Simulation summary

Task: estimate the r2SCAN+rVV10 result for an N atom (in C8H14HfNO; bonded to 2 C and Hf) of the adsorbed product of the step O-Hf(C5H5)(NMe2)2* + MeOH → O-Hf(C5H5)(NMe2)(OMe)* + HNMe2 (earlier: HfCp(NMe2)3 binds at O-H and loses NMe2 as HNMe2) on (101) face of alpha-cristobalite SiO2 carrying 4.9 hydroxyls per square nanometre as single silanols (θ = 0.61 nm⁻²) (remark: the product may have lower forms).
Answer: nitrogen–carbon bond length 1.45 Å, nitrogen–hafnium bond length 2.02 Å and vertical distance above the highest heavy atom of the adsorbate-free surface 2.0 Å